DFT results

diamond cubic Si, Au_Si-C_Si associate, charge 0, spin 1/2, about Cs symmetry, nucleus: Si with 3 Si at 2.34 to 2.40 Å and 1 Au at 2.47 Å, 3.75 Å from the atom with the most spin, mean of 2 alike by r2SCAN on HSE06 geometries (remark: the isotropic part lacks core polarization) -> ²⁹Si Fermi contact term -35.3 MHz, anisotropic ²⁹Si hyperfine constant b (A∥ = a + 2b) -6.96 MHz
HfO2 on Si(001), model's 10 Si atoms bonded to two O and two Si in the Si in a stack by PBEsol on HSE06 geometries (remark: atoms' shifts narrowly missed their lab check; one small model of the interface; the frozen core made Si's shifts 12% too large in test molecules) -> average initial-state binding-energy shift ΔE_B of the Si 2p level from its mean in the silicon interior 0.85 eV, min ΔE_B(Si 2p, initial state) relative to the Si interior mean 0.46 eV, highest Si 2p core-level binding-energy shift without final-state effects, measured from the mean line inside the silicon 1.16 eV
(101)-oriented α-cristobalite SiO2 with surface concentrations of 2.4 × 10¹⁴ OSi(CH3)3/cm² and 2.4 × 10¹⁴ OH/cm², C atom (in C3H9Si; bonded to 3 H and Si; one of 3 alike) of the adsorbed product of the step O-H* + SiMe3(NMe2) → O-SiMe3* + HNMe2, adsorbed at an areal density of 0.61/nm² by PBEsol ΔSCF on r2SCAN+rVV10 geometries (remark: its lab check passed, but had no case like this; one of several forms of this termination; the product may have lower forms) -> C 1s core ionization energy (relative to the vacuum level of the surface with no adsorbate, calibrated using one experimental peak) 288.82 eV
clean tungsten (110) surface, reaction Hf(NMe2)4 → C8H23HfN4* + H* (by C-H scission; Hf(NMe2)4 = tetrakis(dimethylamido)hafnium) at a full inhibitor layer of iodoethane (bound by EtI → C2H4* + I* + ½ H2; 2.7 per nm²), less one molecule per cell,, 1.48 nm² surface unit cell by rev-vdW-DF2//r2SCAN+rVV10 (remark: not checked against measurements; the inhibitors move aside, over an unknown barrier; the reference layer relaxed to a lower form) -> apparent activation energy relative to the separated reactants 0.01 eV, E_TS − E_IS, with the adsorbed state as initial state (IS) 0.86 eV, shift of the transition-state energy by the inhibitor, inhibited less uninhibited surface, each at its best site 3.05 eV, reaction energy before product desorption, relative to the separated reactants -1.37 eV
the reaction CH2CHCHC* → CHCHCHC* + H* on N/Ti-terminated TiN(100) by harmonic transition-state theory on RPBE//rev-vdW-DF2 -> 200 °C forward rate constant, log10(k/s⁻¹) 0.3, 300 °C forward rate constant, log10(k/s⁻¹) 2.4, 400 °C forward rate constant, log10(k/s⁻¹) 3.9, 300 °C reverse rate constant per site at unit coverages, log10(k/s⁻¹) 9.0
a-GaZnO (Ga:Zn = 1:1), O atom (neighbours Ga at 1.79 Å (which has 3 O), Zn at 1.89 Å (4 O), Zn at 1.91 Å (5 O); 2.78 Å from the defect) at an O vacancy (charge +1; the missing O was bonded to 2 Ga and 1 Zn; nearest metals Ga at 1.7 Å, Ga at 1.9 Å, Zn at 2.6 Å, Zn at 2.8 Å and Ga at 3.3 Å) by HSE06 on r2SCAN geometries (remark: a learned potential made the glass; it may ionize in a larger cell; this form is never the stable one in HSE06) -> s-orbital spin population in the atom's PAW sphere 0.005 electrons, spin-up minus spin-down p occupancy of the atom's PAW sphere 0.045 electrons
gas-phase reaction e + P(CF3) → P⁺ + CF3 + 2e by r2SCAN-D4//ωB97X-D3(BJ) (remark: not checked against measurements) -> reaction threshold energy from thermochemistry at 0 K 13.17 eV
the gas-phase dissociative electron attachment e⁻ + SiMe2(OSiMe3)2 → (CH3)3SiOSi(CH3)2OSi(CH2)(CH3)2⁻ + H, parent molecule: octamethyltrisiloxane by PBE0-D3(BJ)//ωB97X-D3(BJ) (remark: not checked against measurements) -> reaction threshold energy from thermochemistry at 0 K 2.93 eV